Simulation summary

When V_O near the orthorhombic HfO2(100)/amorphous SiO2 interface (5.0 Å into the amorphous SiO2 from interface 1, total charge 0, reaction: Si-Si + a free H atom → Si• + H-Si, or a bridge of H) is calculated with r2SCAN+rVV10 (remark: one path at one site in one model; an end point may not be fully relaxed; may include a change elsewhere in the stack; not checked against measurements), the energy of the transition state relative to the neutral site alone and a free H atom is -0.14 eV and the E_fin relative to the isolated neutral site and a free H atom is -1.58 eV.